DFT results

Ag2HgGeTe3S [Cm] was studied in DFT-r2SCAN, where its average volume per atom equals 30 Å3/atom. In₂AlSbAs₂ [No. 8] was studied in M06-SX, where its average volume per atom equals 28 Å3/atom. Within DFT-r2SCAN, CaAuAlSi2 [I-4m2] is found to have an average volume per atom of 19 Å3/atom. Within WC, NiAs-type baria [No. 194] (-1.2% [11̄00] uniaxial strain) is found to have an average volume per atom of 20 Å3/atom. Within DFT (LDA), AuInGe [No. 216] is found to have an average volume per atom of 21 Å3/atom. LaBiAl₂O₆ [No. 44] was studied in DFT-r2SCAN, where its average volume per atom equals 11 Å3/atom. Within DFT-r2SCAN, Hf₂NbAlC₄ [No. 47] is found to have an average volume per atom of 12 Å3/atom. In₃AlAs₄ [No. 25] was studied in DFT-PBEsol, where its average volume per atom equals 27 Å3/atom.